Calculated properties

Crystal	Symmetry	Functional	Result
MoNb2Ta	P4/mmm, tetragonal	DFT (r2SCAN)	Ta-5d N(E_F) per eV per Ta atom 1.05; Nb-4d N(E_F) per eV per Nb atom 0.84; Mo-4d N(E_F) per eV per Mo atom 0.84
GdFeC2	Amm2	DFT (r2SCAN)	Gd-5d N(E_F) per eV per Gd atom 0.075; Gd-4f N(E_F) per eV per Gd atom 0.006; Fe-3d N(E_F) per eV per Fe atom 0.21; C-2p N(E_F) per eV per C atom 0.027
AlIrO6Pb	P-31c, trigonal	DFT (r2SCAN)	Pb-6s N(E_F) per eV per Pb atom 0.033; Pb-6p N(E_F) per eV per Pb atom 0.011; Al-3p N(E_F) per eV per Al atom 0.009; Ir-5d N(E_F) per eV per Ir atom 0.40; O-2p N(E_F) per eV per O atom 0.046
MnIrP	Pnma	DFT (r2SCAN)	Mn-3d N(E_F) per eV per Mn atom 0.44; Ir-5d N(E_F) per eV per Ir atom 0.41; P-3p N(E_F) per eV per P atom 0.20
IrMgSn3	C2/m, monoclinic	DFT (r2SCAN)	Ir-5d N(E_F) per eV per Ir atom 0.27; Sn-5s N(E_F) per eV per Sn atom 0.043; Sn-5p N(E_F) per eV per Sn atom 0.34
La8P3PtTe4	R-3m, rhombohedral	r2SCAN+rVV10	La-5d N(E_F) per eV per La atom 0.66; La-4f N(E_F) per eV per La atom 0.066; Pt-5d N(E_F) per eV per Pt atom 0.087; P-3p N(E_F) per eV per P atom 0.058; Te-5s N(E_F) per eV per Te atom 0.004; Te-5p N(E_F) per eV per Te atom 0.056
V6AuAs	Pm-3	DFT (r2SCAN)	V-3d N(E_F) per eV per V atom 0.60; Au-5d N(E_F) per eV per Au atom 0.077; As-4s N(E_F) per eV per As atom 0.007; As-4p N(E_F) per eV per As atom 0.058
Bi6O12Sn	R-3, rhombohedral	DFT (r2SCAN)	Bi-6s N(E_F) per eV per Bi atom 0.28; Bi-6p N(E_F) per eV per Bi atom 0.082; Sn-5s N(E_F) per eV per Sn atom 0.002; Sn-5p N(E_F) per eV per Sn atom 0.021; O-2p N(E_F) per eV per O atom 0.50